formula & method & remark & result \\
\hline
rhodium(001) bonded to tetragonal zirconia-type hafnium oxide (101) & r²SCAN+rVV10 with HSE06 band edges & - & electron injection barrier 2.88 eV \\
aluminum(001) bonded to strontium fluoride (110) & r²SCAN+rVV10 with HSE06 band edges & - & electron injection barrier 3.18 eV \\
LuMg(100)/Sr$_{3}$GeO(010) contact, fit 3 & r²SCAN+rVV10 with HSE06 band edges & this method failed a lab check: a barrier's change between two metals on one substrate & electron injection barrier 0.417 eV; hole injection barrier 0.240 eV \\
silicon ditelluride (01-11)/titanium dioxide (100) [P4$_{2}$/mnm] contact & r²SCAN+rVV10 with HSE06 band edges & this method failed a lab check: a barrier's change between two metals on one substrate & electron injection barrier 0.456 eV; hole injection barrier 2.92 eV \\
trichromium silicide/InGaP$_{2}$(001) metal-semiconductor junction & r²SCAN with HSE06 band edges & this method failed a lab check: a barrier's change between two contacts on one III–V crystal; this method failed a lab check: a barrier's change between two nitrides or other such compounds on Si or Ge & electron injection barrier 0.942 eV; hole injection barrier 0.791 eV \\
SrPd$_{2}$(111)/calcium orthostannate (010) contact & r²SCAN+rVV10 with HSE06 band edges & this method failed a lab check: a barrier's change between two metals on one substrate & electron injection barrier 1.14 eV; hole injection barrier 3.34 eV \\
thallium(0001) bonded to antimony trioxide (100) & r²SCAN+rVV10 with HSE06 band edges & - & electron injection barrier 0.912 eV \\
titanium diboride (10-12)/tetracalcium trialuminate (100) contact & r²SCAN+rVV10 with HSE06 band edges & this method failed a lab check: a barrier's change between two metals on one substrate & electron injection barrier 0.456 eV; hole injection barrier 5.14 eV \\